First-principles data

Crystal; System; Functional; Remark; C_Q(¹¹⁵In) [MHz]; Electric field gradient asymmetry parameter
low-density amorphous structure of InGaZnO4 at 4.75 grams per cubic centimetre; "In atom (bonded to 5 O and 1 H; to 5 O without the defect; 2.04 Å from the defect) at an O vacancy holding two H (charge 0; as two H on metals; the missing O was bonded to 2 In and 1 Ga; nearest metals Ga at 1.7 Å, In at 2.0 Å, In at 2.4 Å, Ga at 3.3 Å and Zn at 3.8 Å)"; r2SCAN meta-GGA; "such values missed their lab check, which had only other elements; a learned potential made the glass; the sign means little, as η is near 1"; 142; 0.95